| crystal | symmetry | case | functional | remark | result | measured |
|---|---|---|---|---|---|---|
| MgTa₂Sn | P4/mmm, tetragonal | fixed MgZr₂Sn cell | WC | - | electronic density of states near the Fermi level (within about 0.2 eV) 0.513 states/eV per atom; mean magnitude of the group velocity on the Fermi surface 4.192 10⁵ m/s | - |
| scheelite-type YVO₄ | - | under uniaxial strain of +1% in the [001] direction | PBE0 | - | calculated energy gap 5.16 eV | unstrained YVO4 (I41/amd): band gap 3.8 eV |
| InAlB₂N₄ | Pm, monoclinic | under uniaxial strain of -1.5% in the [001] direction | DFT-PBEsol | - | average volume per atom 8.9 A^3/atom | - |
| Ba₂Rh₂Zn | R-3m, rhombohedral | - | DFT-HSE06 | doubtful | electronic density of states near the Fermi level (within about 0.2 eV) 0.437 states/eV per atom | - |
| Zr₂AgAl | P4/mmm, tetragonal | - | DFT-r2SCAN | - | a-axis length 3.065 angstrom; c 8.248 angstrom; density ρ 6.802 g cm⁻³; average nearest-neighbour interatomic distance 2.976 angstrom; min. Ag–1NN distance 3.021 angstrom; distance from silver to the furthest atom in its first coordination sphere 3.065 angstrom | - |
| MgZn₃S₂Te₂ | Pm, monoclinic | - | DFT-PBEsol | - | bulk modulus K 55 GPa | - |
| VGeO₄ | I-4, tetragonal | under uniaxial strain of -1% in the [001] direction | PET-OMat-S (machine-learned potential) | without LO-TO splitting | top zone-centre optical mode 871 1/cm | - |
| Y₂Ga₂AlN₅ | R3m, rhombohedral | - | DFT-PBEsol | - | calculated direct band gap 1.662 eV | - |
| La4S2TeSeH4 | C2/m | -1.5% biaxial strain in the (010) plane | DFT-r2SCAN | - | distance from sulfur to the furthest atom in its first coordination sphere 3.035 angstrom; out-of-plane strain normal to (010) 0.871 % | - |
| SrInAlTeSe3 | Aem2 | - | r2SCAN+D3(BJ)-ATM+SOC | - | calculated energy gap 1.61 eV | - |
| HfAu | P4/nmm | on the lattice of TaAu | DFT-PBEsol | doubtful | mean magnitude of the group velocity on the Fermi surface 3.927 10⁵ m/s | - |
| AgMgAsS₄ | I-4, tetragonal | - | DFT-r2SCAN | - | static dielectric constant ε_0 8.2 | - |